First-principles data

Q: What does PBEsol at r2SCAN's lattice give for substitutional Te next to a N interstitial defect in c-Si (charge +1, Cs symmetry, local vibrational mode: the 3rd highest of 3, mostly of atoms other than the defect's N)?
A: The harmonic vibrational frequency (64-site supercell, single k-point) is 580 cm-1.

Q: What does GGA-PBEsol give for the band of the Mo-O stretch of O bonded to Mo and Si (mixed with the Si-O stretch of O bonded to Mo and Si; one mode per cell) at the reacting site after the step O-MoCl4* + NH3 → O-MoCl3(NH2)* + HCl (earlier: MoCl5 binds at O-H and loses Cl as HCl) on (101) surface of α-cristobalite SiO₂ with 4.9 Q³ silanols/nm² (simulation cell of 1.6 nm²) (remark: such values missed their lab check in r2SCAN+rVV10; the product may have lower forms)?
A: The ω_harm is 975 cm-1.